Calculated properties

Within PET-OMAD-S (machine-learned potential), MgAl$_{2}$Se$_{4}$ (magnesium aluminum selenide) (I-42m) is found to have a G$_{VRH}$ of 18.37 GPa, a VRH Young's modulus of 47.51 GPa, an elastic modulus C$_{11}$ of 59.01 GPa, an elastic modulus C$_{12}$ of 44.48 GPa, an elastic modulus C$_{13}$ of 23.99 GPa and an elastic modulus C$_{33}$ of 49.47 GPa.

Within MACE-MPA-0 (machine-learned potential), Hg$_{2}$Cd$_{2}$SSe$_{3}$ (P3m1) is found to have a G$_{VRH}$ of 12.61 GPa, a VRH Young's modulus of 34.27 GPa, an elastic modulus C$_{11}$ of 57.42 GPa, an elastic modulus C$_{12}$ of 34.97 GPa, an elastic modulus C$_{13}$ of 27.66 GPa and an elastic modulus C$_{33}$ of 70.08 GPa.

Within PET-OMat-S (machine-learned potential), In$_{4}$ZnAs$_{4}$S (R3m) is found to have a G$_{VRH}$ of 24.98 GPa, a VRH Young's modulus of 64.11 GPa, an elastic modulus C$_{11}$ of 85.73 GPa, an elastic modulus C$_{12}$ of 33.12 GPa, an elastic modulus C$_{13}$ of 26.95 GPa and an elastic modulus C$_{33}$ of 98.13 GPa.

Within DFT (PBEsol), LiPbBi (P4/nmm) is found to have a G$_{VRH}$ of 17.88 GPa, a VRH Young's modulus of 46.54 GPa, an elastic modulus C$_{11}$ of 65.05 GPa, an elastic modulus C$_{12}$ of 34.07 GPa, an elastic modulus C$_{13}$ of 24.09 GPa and an elastic modulus C$_{33}$ of 58.61 GPa.